pristine Pd(111), surface Pd atom (bonded to 9 Pd, and to Si of the adsorbate; level with the adsorbate-free surface's top heavy atom; one of 2 alike) beside reacted SiHCl3 (split into Cl3Si (on Pd) and H (on Pd)), at a coverage of 0.95/nm² by RPBE ΔSCF on r2SCAN+rVV10 geometries (remark: its lab check passed, but had no case like this; other products may be lower) → Pd 3d5/2 core-level binding energy (CLBE, Fermi-level reference, aligned to one measured peak) 335.38 eV, Pd 3d5/2 binding energy shift relative to the substrate peak 0.29 eV